Calculated properties

rev-vdW-DF2 predicts that AlH₂(ads) on IrAl(110) with Al/Ir termination (remark: a bond is so stretched that an adsorbate may be little more than its pieces) has a closest Al(ads)–Ir(surf) contact of 2.40 Å, a shortest Al_ads–Al_surf distance of 2.94 Å, a closest H(ads)–Ir(surf) contact of 1.64 Å and an aluminum–hydrogen bond length in the adsorbate of 1.58 Å.